First-principles data

crystal, symmetry, system, method, remark, result
GaCo2Nb2As, I-42d, -, MACE-MPA-0 (machine-learned potential), -, shear modulus (Hill average) 68.10 GPa; Young's modulus (Hill average) 180.7 GPa; elastic constant C11 273.8 GPa; elastic constant C12 124.6 GPa; elastic constant C13 125.3 GPa; elastic constant C33 265.8 GPa
Ta3W3Mo2, Amm2, "Ti substituting for Ta (next to 2 Mo, 2 Ta and 4 W), 1 in 12", r2SCAN+SOC, -, density of states within about 0.4 eV of the Fermi level 0.633 states/eV per atom
Hf2VTe6, C2/m, "sheet, 2 layers", r2SCAN+D3(BJ), -, net moment 0.20 μB/atom
Nb2WMo4, Fmm2, -, DFT (PBEsol), -, density of states within about 0.2 eV of the Fermi level 0.550 states/eV per atom; shear modulus (Hill average) 105.0 GPa; Young's modulus (Hill average) 277.4 GPa; Poisson's ratio (Hill average) 0.321; longitudinal speed of sound in a polycrystal 5.950 km/s; transverse speed of sound in a polycrystal 3.058 km/s
ZnMoN2, P63/mmc, "(11-20) surface, 5.8 Å film", HISS, -, electron affinity 3.35 eV
HgSb2, P-3m1, "Bi_Sb center, 8.33% Bi doping", DFT (PBEsol), -, density of states within about 0.4 eV of the Fermi level 0.393 states/eV per atom
Pd2US4, C2/c, -, PBEsol+SOC, "doubtful: the moment doesn't fit the electron count, so bands are partly filled on this k-mesh", "largest spin moment on one atom 1.482 μB; largest orbital moment on one atom, in size 2.346 μB"
Pb2RbBr5, I4/mcm, "V_Rb^0 center, 32-atom supercell, elemental reference states", r2SCAN+rVV10, -, defect formation energy 5.37 eV
AuRu2Y5, Fmmm, "Ni_Au center, 1 out of 4", r2SCAN+SOC, -, density of states within about 0.4 eV of the Fermi level 0.753 states/eV per atom
Mo3NbS3Se5, Cm, "Bi_Se center (site 3 of 5), 1 out of 10", DFT-LDA, -, density of states within about 0.4 eV of the Fermi level 0.454 states/eV per atom
AgSrTeF, P4/nmm, "(100) face, 10.7 Å thick", HSE06 hybrid DFT, -, surface energy 0.52 J/m2
GaRh3, Pm-3m, "(311) face, 11.4 Å thick", HSE06 hybrid DFT, doubtful: it includes the strain energy of another functional's geometry, surface energy 2.03 J/m2